1. a free-standing (110) film of 8 cation layers cut from polar orthorhombic (Pca21) Hf0.5Zr0.5O2, polar axis c, Hf and Zr in alternate planes, with 1 NH3 taken up on each face per 37 Å² cell: r2SCAN on r2SCAN+rVV10 geometries (remark: not checked against measurements; sensitive to the arrangement of H) absolute value of the vacuum-level discontinuity across the film 0.00 eV
2. α-quartz SiO2 [P3_221], K_i: r2SCAN with HSE06 band edges (remark: a lower state may be missing; a further charge may be stable) most positive stable charge state 1 e, lowest stable charge state 0.00 e
3. a-InGaZnO4 (cooling rate 3 K/ps), In atom (neighbours O at 2.08, 2.15, 2.19, 2.24 and 2.30 Å; nearest metal Zn at 3.08 Å; 2.65 Å from the defect) at interstitial H (charge +1; as a hydroxyl; nearest metals Zn at 2.4 Å, In at 2.6 Å, In at 2.7 Å, Zn at 2.9 Å and Zn at 3.0 Å): LAK ΔSCF on r2SCAN geometries (remark: not checked against measurements; a learned potential made the glass; without the cell's charged background, about 0.2 eV higher per unit of positive charge) In 3d XPS binding energy shift vs. the mean over In atoms in the defect-free film 0.51 eV
4. nickel (100) surface: r2SCAN+rVV10 workfunction 5.1 eV
5. RuAl [Pm-3m], slip by 1/2[1-11] on (110), under 3% compressive strain along the plane's normal, counting the work against that constant stress: LDA on r2SCAN geometries (remark: not checked against measurements) γus (normal relaxation only) 1373 mJ/m², generalised stacking fault energy at complete slip, with relaxation restricted to the normal direction 953 mJ/m²
6. gas-phase reaction SiCl2(CH3)2 → SiCl(CH2)(CH3) + HCl: r2SCAN-D4//PBE0-D3(BJ) (remark: the same calculation in ωB97M-V missed its lab check on main-group barriers; the saddle lies below the separated products) single-step activation enthalpy at 298 K 306.5 kJ mol⁻¹
7. orthorhombic Pbca (antipolar) HfO2 doped with W at a 6.25% cation-site fraction, charge balanced by cation vacancies at a 3.12% cation-site fraction, stress-free, one quasi-random Hf29W2O64 cell: HSE06 on r2SCAN+rVV10 geometries (remark: not checked against measurements) highest occupied electronic level measured from that of the polar Pca2_1 structure, with energies lined up at the anions -0.17 eV, conduction band edge relative to that of the polar Pca21 phase, with levels aligned at the anions 0.00 eV
8. single Bi atom on freestanding pristine monolayer 1T-ZrS2: r2SCAN+rVV10 (remark: not checked against measurements; may not be converged) through-sheet diffusion barrier from where the atom lands 3.55 eV